{"formula": "amorphous HfO2 with 6.7 OH per nm²", "case": "methoxytrimethylsilane adsorbed, 1.19 nm² cell", "xc": "HSE06-D3(BJ)//r2SCAN+rVV10", "remark": "not checked against measurements; one patch of a glass that a learned potential made", "ΔE_ads for the molecularly adsorbed state (negative = stable) [eV]": -1.39}
{"formula": "HfRuSi", "sg": "P6̄2m", "case": "r2SCAN-relaxed structure", "xc": "LAK + Boltzmann transport with a constant mean free path", "remark": "the same calculation in r2SCAN missed its lab check; so anisotropic that a polycrystal's value can lie far from the mean", "weak-field ordinary Hall coefficient at 295 K with the magnetic field along the a axis [×10⁻¹⁰ m³/C]": -3.40, "295 K low-field ordinary Hall coefficient (B along c, electrons negative, holes positive) [×10⁻¹⁰ m³/C]": -8.50, "orientation-averaged normal Hall coefficient at 295 K (low field, negative for n-type conduction) [×10⁻¹⁰ m³/C]": -5.10}
{"formula": "clean (110) facet of W", "case": "methoxo(methyl)bis(methylcyclopentadienyl)hafnium adsorbed on a full inhibitor layer of aniline (bound by aniline → C6H6N* + ½ H2; 2.0 per nm²), cell footprint 1.48 nm²", "xc": "r2SCAN+rVV10", "shortest C–W distance between the molecule and the surface (C in the molecule, W in the surface) [Å]": 2.80, "precursor Hf height above the top non-hydrogen atom of the undisturbed layer [Å]": 2.5, "Q_Bader(adsorbate) [e]": -0.05}
{"formula": "non-crystalline In-Zn oxide of metal composition In:Zn = 1:3", "case": "O atom (neighbours In at 2.11 Å (which has 5 O), In at 2.16 Å (6 O), In at 2.23 Å (6 O), Zn at 2.26 Å (4 O), Zn at 2.34 Å (5 O); 2.33 Å from the defect) at interstitial H (charge -1; as H on metal; nearest metals Zn at 1.7 Å, Zn at 1.7 Å, In at 2.6 Å, Zn at 2.8 Å and Zn at 3.0 Å)", "xc": "HSE06 on r2SCAN geometries", "remark": "such values missed their lab check; a learned potential made the glass; usually not the lowest form at this charge; includes a lasting rearrangement of the glass", "nuclear quadrupole coupling constant C_Q of ¹⁷O [MHz]": -1.77, "quadrupole asymmetry parameter η": 0.54}